Ag2FeSnS4 (Fmm2); DFT (PBEsol); net magnetic moment 0.0 μB/atom
CoNi3PtGe (P3m1); DFT (PBEsol); net magnetic moment 0.3 μB/atom
PdCoNi4 (Pmmm); SCAN+rVV10; net magnetic moment 0.9 μB/atom
KNiSbBr2Cl4 (C2); DFT (PBEsol); net magnetic moment 0.2 μB/atom
CrBi3Se6S2 (C2/m), with the lattice vectors of CrSb3Se6S2; mBEEF; net magnetic moment 0.2 μB/atom
TaCoPt2Al4 (P4/mmm), with the lattice vectors of TaCoNi2Al4; DFT (LDA); net magnetic moment 0.0 μB/atom
Zr3CrIn2C2 (P3m1); r2SCAN+rVV10; net magnetic moment 0.3 μB/atom
CrSO4 (C2/c); LC-ωPBE; net magnetic moment 0.7 μB/atom
Co2PdPtMn8 (C2/m); hybrid DFT (HSE06) (remark: doubtful: the cell isn't fully relaxed); net magnetic moment 3.2 μB/atom
RbCrTeO6 (P312), at 5 GPa; mTASK; net magnetic moment 0.1 μB/atom
Fe2PtNiSi4 (Amm2); DFT (r2SCAN); net magnetic moment 0.4 μB/atom
MnSiN2 (P6_3/mmc), with the lattice vectors of MnCN2; DFT (r2SCAN); net magnetic moment 0.8 μB/atom